Computed values

Ba6Sr2MgCa3 (Imm2), +1.5% uniaxial strain along [100] by DFT (PBEsol) => strain energy 0.316 meV atom⁻¹, uniaxial stress (+ tensile, − compressive) 0.163 GPa
orthorhombic CdCa₂Te₂S (Immm) by HSE06 hybrid DFT => calculated min. direct gap 2.304 eV
Mn3SnGe2 (P6/mmm) by TM => E_form -0.21 eV per atom
Sr2Bi2O7 (Imma), -2.4% uniaxial strain along [001], other dimensions held by r2SCAN meta-GGA => lowest zone-center optical phonon frequency (negative if imaginary) 54.77 cm^-1
RbAlC2O6 (R-3) by optB86b-vdW => E_form -2.10 eV per atom
monoclinic HfCaNa₂Te₄ (P2/m), -2.4% biaxial strain in (001), no Poisson relaxation by PET-OMAD-S (machine-learned potential) => strain energy 8.581 meV atom⁻¹, average of the two in-plane principal stresses (tension taken as positive) -2.016 GPa
L12 Ni₃Pt (Pm3̄m), (110) biaxial strain, ε = +2% by WC => electronic DOS in a window of about ±0.2 eV centered on the Fermi energy 1.673 states/eV per atom, Fermi-surface average of vF 2.452 10⁵ m/s, spin polarization near the Fermi level -64.47 %, largest local spin magnetic moment μ_spin 0.719 μB
orthorhombic OsK₂O₂Br₂Cl₂ (Fmmm) by MS0 (remark: doubtful) => me* 5.98 m_e